Calculated properties

Within r²SCAN, Fe13Co3 (P4/mmm, tetragonal) is found to have a bulk modulus B_0 of 192 GPa.
Within r2SCAN+rVV10, LaPt3As (P4/nmm, tetragonal) is found to have a volumetric mass density of 13.91 g/cm^3, a cohesive energy (E_coh) of 6.12 eV atom⁻¹ and a density of states at the Fermi level of 0.36 per eV per atom.
Pt5Zn6 (Immm, orthorhombic) was studied in r²SCAN, where its E_f equals -0.57 eV atom⁻¹.
Ba3Ge5 (Cmcm, orthorhombic) (compare: mixture) was studied in LDA, where its volume in the local-density approximation equals 26.85 Å3/atom and its formation energy in the local density approximation equals -0.638 eV atom⁻¹.
La2C (Fd-3m, cubic) was studied in r²SCAN (remark: the magnetic order is undecided), where its net spin moment equals 0.42 μB per atom.
Within G0W0 from r2SCAN, ZnAlON (Pmc21, orthorhombic) (start: r²SCAN) is found to have a smallest direct quasiparticle gap from G0W0 on top of r2SCAN of 4.53 eV and an energy difference between the lowest direct and fundamental quasiparticle gaps (G₀W₀, r²SCAN starting point) of 0.44 eV.
Within r²SCAN, Ca2Au15Sn2 (R-3m, rhombohedral) is found to have a modulus of rigidity of 25 GPa and a tensile modulus of 69 GPa.
Within r²SCAN, Zr3TiZn4 (P4/mmm, tetragonal) is found to have a volumetric mass density of 6.89 g/cm^3, an E_hull (compound itself excluded from the hull) of 14 meV atom⁻¹, a cohesive energy (E_coh) of 3.74 eV atom⁻¹ and a density of states at the Fermi level of 0.20 per eV per atom.
Within r²SCAN, CoCuSb2(02-21) (P-3m1, trigonal) is found to have an E_surf of 0.92 J/m^2.
Sc6Ga2N(311) (Fm-3m, cubic) was studied in r²SCAN, where its E_vac − E_F equals 3.39 eV.
Ti2NbC3(10-12) (P-3m1, trigonal) was studied in r²SCAN, where its E_surf equals 1.61 J/m^2.
CuCd2AlTe4 (I-42m, tetragonal) was studied in r2SCAN+rVV10, where its calculated bandgap energy equals 1.31 eV.